Computed values

interstitial Se inside the layer of free-standing monolayer GaSe was studied in rev-vdW-DF2 (remark: not checked against measurements), where its binding energy of the free neutral atom to the sheet (positive if bound) equals 2.15 eV.

Within r2SCAN+rVV10, an adatom of Se on the Se face on free-standing monolayer WSSe (Janus 2H) (remark: not checked against measurements) is found to have a binding energy of the free neutral atom to the sheet (positive if bound) of 1.24 eV.

Within HSE06, an adatom of O on free-standing monolayer 2H-MoS2 (remark: not checked against measurements) is found to have a binding energy of the free neutral atom to the sheet (positive if bound) of 3.05 eV.

Within r2SCAN+rVV10, Ti atom adsorbed on the surface of a freestanding 1T-PtS₂ monolayer (remark: the same atoms are lower as another defect; not checked against measurements) is found to have a binding energy of the free neutral atom to the sheet (positive if bound) of 4.99 eV.

Within HSE06, interstitial N inside the layer of free-standing monolayer WSi₂N₄ (remark: the same atoms are lower as another defect; not checked against measurements) is found to have a binding energy of the free neutral atom to the sheet (positive if bound) of -1.48 eV.

Cl atom adsorbed on the surface of a freestanding 1T-ZrS₂ monolayer was studied in HSE06 (remark: not checked against measurements), where its binding energy of the free neutral atom to the sheet (positive if bound) equals 0.64 eV.

Within r2SCAN+rVV10, an extra S atom on the Se side of free-standing Janus monolayer MoSSe in the 2H phase (remark: not checked against measurements) is found to have a binding energy of the free neutral atom to the sheet (positive if bound) of 1.74 eV.

free-standing 2H-MoTe₂ monolayer with an B interstitial inside the layer was studied in r2SCAN+rVV10 (remark: not checked against measurements), where its binding energy of the free neutral atom to the sheet (positive if bound) equals 4.87 eV.

Within r2SCAN+rVV10, Ni adatom on free-standing monolayer GaS (remark: not checked against measurements) is found to have a binding energy of the free neutral atom to the sheet (positive if bound) of 2.93 eV.

Within r2SCAN+rVV10, atomic oxygen adsorbed on suspended monolayer 2H-WS₂ subjected to 4% equibiaxial tension (remark: not checked against measurements) is found to have a binding energy of the free neutral atom to the sheet (positive if bound) of 3.36 eV.

the Au adatom on free-standing monolayer SnSe (puckered) was studied in r2SCAN+rVV10 (remark: not checked against measurements), where its binding energy of the free neutral atom to the sheet (positive if bound) equals 1.99 eV.

K adatom on free-standing monolayer InSe was studied in rev-vdW-DF2 (remark: depends on the cell's size; not checked against measurements), where its binding energy of the free neutral atom to the sheet (positive if bound) equals 2.10 eV.

Within r2SCAN+rVV10, free-standing 2H-MoSe₂ monolayer with an B interstitial inside the layer (remark: not checked against measurements) is found to have a binding energy of the free neutral atom to the sheet (positive if bound) of 3.51 eV.

Within r2SCAN+rVV10, free-standing monolayer phosphorene with an Ni adatom (remark: not checked against measurements) is found to have a binding energy of the free neutral atom to the sheet (positive if bound) of 3.96 eV.

Hf atom adsorbed on the surface of a freestanding 1T-SnS₂ monolayer was studied in r2SCAN+rVV10 (remark: depends on the cell's size; the same atoms are lower as another defect; not checked against measurements), where its binding energy of the free neutral atom to the sheet (positive if bound) equals 6.79 eV.

atomic tungsten adsorbed on suspended monolayer 2H-WSe₂ subjected to 2% equibiaxial tension was studied in r2SCAN+rVV10 (remark: the same atoms are lower as another defect; not checked against measurements), where its binding energy of the free neutral atom to the sheet (positive if bound) equals 2.42 eV.

an adatom of B on free-standing monolayer h-BN was studied in rev-vdW-DF2 (remark: not checked against measurements), where its binding energy of the free neutral atom to the sheet (positive if bound) equals 0.68 eV.

Within r2SCAN+rVV10, an adatom of O on free-standing monolayer ZrNCl (β) (remark: the same atoms are lower as another defect; not checked against measurements) is found to have a binding energy of the free neutral atom to the sheet (positive if bound) of 1.46 eV.

the S adatom on free-standing monolayer SnS (puckered) was studied in HSE06 (remark: not checked against measurements), where its binding energy of the free neutral atom to the sheet (positive if bound) equals 2.55 eV.

Within HSE06, an adatom of Ni on free-standing monolayer 1T-HfSe2 (remark: not checked against measurements) is found to have a binding energy of the free neutral atom to the sheet (positive if bound) of 2.76 eV.

Within r2SCAN+rVV10, an isolated Sb adatom on free-standing single-layer antimonene (β phase) (remark: depends on the cell's size; not checked against measurements) is found to have a binding energy of the free neutral atom to the sheet (positive if bound) of 1.41 eV.

Within r2SCAN+rVV10, Sb atom adsorbed on the surface of a freestanding 1T-PtSe₂ monolayer (remark: depends on the cell's size; not checked against measurements) is found to have a binding energy of the free neutral atom to the sheet (positive if bound) of 1.23 eV.